DFT results

Within scalar-relativistic r2SCAN, an isolated pair of neutral Ne and As atoms (lowest electronic state found, the interaction energy over the bare nuclei's repulsion) (remark: not checked against measurements) is found to have a screening function (1 Å apart) of 0.0108, a screening function (1.1 Å apart) of 0.00738, a screening function (1.2 Å apart) of 0.00515, a screening function (1.3 Å apart) of 0.00369, a screening function (1.4 Å apart) of 0.00272 and a screening function (1.5 Å apart) of 0.00208. An O interstitial (O$_\text{i}$) in α-Al$_2$O$_3$ (R$\bar{3}$c, #167) (charge 0, atom: Al with 7 O at 1.85 to 2.26 Å, 2.3 Å from the defect) was studied in r2SCAN ΔSCF (remark: such values missed their lab check, which had only other elements), where its core-level Al 2p binding-energy shift (relative to the perfect crystal) equals 0.19 eV, its initial-state part of the Al 2p shift (relative to the perfect crystal) equals 0.21 eV and its final-state (screening) part of the Al 2p shift (relative to the perfect crystal) equals -0.02 eV. A C atom (in C2H5Zn; bonded to 2 H, C and Zn) of reacted ZnEt2 (split into C2H5Zn (on Rh) and C2H5 (on Rh)) on clean Rh(111) (surface coverage 1.01 nm⁻²) was studied in PBEsol ΔSCF on r2SCAN+rVV10 geometries (remark: its lab check passed, but had no case like this; other products may be lower; a charge-transfer final state, so the main line may lie higher), where its core-level C 1s binding energy (from the Fermi level, calibrated to one measured line) equals 283.12 eV. Within r2SCAN-D4//ωB97X-D3(BJ), gaseous RuO2H (name: hydridodioxoruthenium) (remark: not checked against measurements) is found to have a vertical ionization energy of 10.44 eV, an adiabatic ionization energy (the cation is rearranged) of 9.11 eV, a vertical electron affinity of 2.34 eV, an adiabatic electron affinity of 2.66 eV and an anion vertical detachment energy of 2.65 eV. the reaction SiH3* → SiH2* + H* on Co/Si-terminated CoSi2(110) was studied in RPBE//rev-vdW-DF2, where its activation barrier from the adsorbed reactant equals 0.19 eV. [Ta(C$_2$H$_3$O$_2$)(OH)$_5$]- (solvent: water) (octahedral, singlet, ligand bound by 1 carboxyl O; ligand, in any protonation state: acetate) was studied in B3LYP-D4/C-PCM with no outer waters, where its highest harmonic wavenumber equals 3838 cm-1. amorphous ZrO$_2$ with one added Cu atom (q = +2, mean over supercells) was studied in r²SCAN (remark: a learned potential made the glass), where its Bader charge of Cu (at the start of migration) equals 1.16 e, its net spin moment (at the start of migration) equals 1 μB, its distance from Cu to its nearest atom (at the start of migration) equals 1.93 Å and its strain energy of the glass (at the start of migration) equals 2.28 eV. Within RPBE, zinc solute at the Σ3[1$\bar{1}$0](111) symmetrical tilt grain boundary in body-centered cubic molybdenum (one segregated atom for every 0.69 nm² of boundary) (remark: only its sign in r2SCAN was checked against measurements) is found to have a Rice-Wang change in the work of separation per solute atom (negative if embrittling) (solute at its most stable site on either fracture surface) of -0.92 eV. Within ωB97M-V//ωB97X-D3(BJ), the gas-phase dissociative ionization e⁻ + InMeF → InF + CH3⁺ + 2 e⁻ (remark: not checked against measurements) is found to have a thermochemical threshold energy at 0 K of 10.25 eV. Within detailed balance with unit sticking on optB88-vdW//rev-vdW-DF2, AlCpCl2 adsorbed on Al/Co-terminated CoAl(110) (remark: the same calculation in rev-vdW-DF2 missed its lab check on binding energies) is found to have a log10 of the desorption rate constant in s⁻¹ (200 °C) of -12.7, a log10 of the desorption rate constant in s⁻¹ (300 °C) of -7.2 and a log10 of the desorption rate constant in s⁻¹ (400 °C) of -3.3. one Hf atom on free-standing pristine monolayer h-BN was studied in RPBE on r2SCAN+rVV10 geometries (remark: the same calculation in r2SCAN+rVV10 missed its lab check), where its binding energy (at its deepest site, against the free atom, positive if bound) equals 0.12 eV and its energy relative to the free atom (at the transition state for passing through) equals 3.18 eV. GeH$_4$ on clean Cu(111) (coverage 1.14 per nm², reacted: split into GeH3 (on Cu) and H (on Cu), 1 Ge-H bond opened) was studied in vdW-DF2 (remark: the same calculation in r2SCAN+rVV10 missed its lab check; other products may be lower), where its reactive adsorption energy from the gas (negative if exothermic) equals -0.06 eV.